r2SCAN molecular dynamics predicts that one impact of a neutral 75 eV Ar atom on clean Si(100)-p(2×2) (buckled dimers) + 13.5 F/nm² (normal incidence, aimed at a point 0.1 Å from the middle of the widest gap between the top atoms, trajectory passing 1.44 Å from F 0.5 Å below the top and 0.89 Å from Si 3.5 Å below the top, slab at 0 K, depth measured down from the host's highest atom, negative above it) (remark: the slab is thin for this impact; one trajectory, not a mean) has a depth of the projectile (at 511.3 fs) of 4.39 Å.